DFT results

PBE+D3(BJ) run on PbSnO2 [P4mm], +1% uniaxial strain along [001] finished: effective mass of electrons = 0.27 m_0
DFT (PBEsol) run on Hf2SSe2Te, sheet, +0.8% biaxial strain in its plane (remark: doubtful) finished: DOS within ~0.2 eV of EF = 0.093 states/eV per atom
PBE0 run on copper iron tin sulfide (Cu2FeSnS4) [Fmm2], under uniaxial strain of +1.5% in the [100] direction, other dimensions fixed finished: net magnetization = 0.00 Bohr magnetons per atom
HSE06@PBE run on Cs3K3O2Br2 [Fmmm], lattice fixed to that of Cs3Rb3O2Br2 finished: calculated VBM–CBM gap = 1.70 eV